Simulation summary

La₈ReZn₇C₈ (Cm) | r2SCAN | shear elastic modulus 21 GPa | E-modulus 56 GPa
Sr₂Ga (Pnma) | r2SCAN+rVV10 | shear elastic modulus 13 GPa | E-modulus 32 GPa
MnFeCo6 (Amm2) | r2SCAN | shear elastic modulus 106 GPa | E-modulus 269 GPa
Zr3Ga2 (P4/mbm) | r2SCAN | shear elastic modulus 72 GPa | E-modulus 179 GPa
CrAu₇ (Fm-3m) | r2SCAN | shear elastic modulus 24 GPa | E-modulus 68 GPa
Sr₂Ca(PO₄)₂ (R-3m) | r2SCAN | shear elastic modulus 51 GPa | E-modulus 131 GPa
CaRu₂B₂ (I4/mmm) | PBEsol | shear elastic modulus 48 GPa | E-modulus 124 GPa
WMn₂Ni₉ (P4/mmm) | r2SCAN | shear elastic modulus 102 GPa | E-modulus 263 GPa
rhombohedral PdAl | r2SCAN+rVV10 | shear elastic modulus 74 GPa | E-modulus 193 GPa
LiAg₃Mn₂O₆ (C2/m) | r2SCAN+U | shear elastic modulus 46 GPa | E-modulus 124 GPa
NiFeGaO4 (Imma) | r2SCAN | shear elastic modulus 79 GPa | E-modulus 211 GPa
chalcopyrite CdGeP2 (I-42d) | r2SCAN+rVV10 | shear elastic modulus 39 GPa | E-modulus 99 GPa
Pd16S7 (I-43m) | r2SCAN | shear elastic modulus 35 GPa | E-modulus 96 GPa
FeGa₂F₉ (P-3c1) | r2SCAN+rVV10 | shear elastic modulus 48 GPa | E-modulus 107 GPa
half-Heusler MnNiSb | r2SCAN | shear elastic modulus 56 GPa | E-modulus 144 GPa
Sc₃NiGe₂ (Pnma) | r2SCAN | shear elastic modulus 54 GPa | E-modulus 137 GPa
Al5As3Se3 (Pmm2) | r2SCAN | shear elastic modulus 30 GPa | E-modulus 76 GPa
CoZn13 (C2/m) | r2SCAN | shear elastic modulus 45 GPa | E-modulus 118 GPa
Sc₃Hf₂Si₄ (P4₁2₁2) | r2SCAN | shear elastic modulus 74 GPa | E-modulus 184 GPa
Cd₂ZnTe₃ (Cc) | r2SCAN+rVV10 | shear elastic modulus 17 GPa | E-modulus 45 GPa
TlYSe₂ (R-3m) | r2SCAN+rVV10 | shear elastic modulus 27 GPa | E-modulus 67 GPa
NaBaBO₃ (C2/m) | r2SCAN | shear elastic modulus 30 GPa | E-modulus 78 GPa
Tb₄PdZn₃ (P4/mmm) | r2SCAN | shear elastic modulus 35 GPa | E-modulus 90 GPa
Ga₂AlAsTe₃ (Cm) | r2SCAN | shear elastic modulus 25 GPa | E-modulus 62 GPa